## substitutional defect Sn_Se in an unsupported InSe sheet one monolayer thick
dielectric-dependent range-separated hybrid r2SCAN results
remark: the defect holds the carrier little better than the perfect sheet does; such values missed their lab check
double donor level (+2/+1) above Ev: -0.01 eV
double donor level (+2/+1) below Ec: 3.18 eV
absolute (+2/+1) transition level (vacuum level = 0): -6.95 eV

## C on Se's site beside a vacancy of Se in the same plane in free-standing monolayer 2H-WSe2
dielectric-dependent range-separated hybrid r2SCAN results
remark: such values missed their lab check
acceptor level (0/-1) above Ev: 1.39 eV
acceptor level (0/-1) below Ec: 1.19 eV
absolute (0/-1) transition level (vacuum level = 0): -4.38 eV
double acceptor level (-1/-2) above Ev: 2.40 eV
double acceptor level (-1/-2) below Ec: 0.18 eV
absolute (-1/-2) transition level (vacuum level = 0): -3.37 eV

## 2H-tungsten disulfide, Sb_S center
hybrid DFT (HSE06) results
remark: may be too deep; not checked against measurements
acceptor level (0/-1) above Ev: 0.10 eV
acceptor level (0/-1) below Ec: 1.49 eV

## interstitial oxygen within the layer of free-standing single-layer 2H-MoS2
r2SCAN+rVV10 results
remark: the same atoms are lower as another defect; such values missed their lab check
donor level (+1/0) above Ev: -0.28 eV
donor level (+1/0) below Ec: 2.04 eV
absolute (+1/0) transition level (vacuum level = 0): -6.44 eV
acceptor level (0/-1) above Ev: 2.13 eV
acceptor level (0/-1) below Ec: -0.36 eV
absolute (0/-1) transition level (vacuum level = 0): -4.03 eV

## WO3 in P21/c, Zr on W's site
hybrid DFT (HSE06) results
remark: less sure for a partly filled d or f shell; the host's gap is unsure
double donor level (+2/+1) above Ev: 0.83 eV
double donor level (+2/+1) below Ec: 2.29 eV

## zinc orthostannate (Zn2SnO4) in P4_122, Gd_Zn center, at the 4c position, 4 × O at ⟨d⟩ = 1.99 Å
HSE06 + a hydrogenic model with r2SCAN's band mass results
remark: the host's gap may be too narrow; this method missed its lab check; 4f levels left out
donor level (+1/0) above Ev: 3.30 eV
donor level (+1/0) below Ec: 0.03 eV

## HfSiO4 in I41/amd, B on Hf's site
hybrid DFT (HSE06) results
remark: the host's gap may be too narrow; not checked against measurements
transition level (+1/-1) above Ev: 1.36 eV
transition level (+1/-1) below Ec: 5.86 eV

## baddeleyite-type hafnia, C_O center, global-minimum configuration found for each charge state
DD-r2SCAN results
remark: its two charges lie on unlike sites or axes; not checked against measurements
transition level (+1/-2) above Ev: 3.46 eV
pressure coefficient of ε(+1/-2) − EV: 17 meV/GPa
pressure coefficient of EC − ε(+1/-2): -10 meV/GPa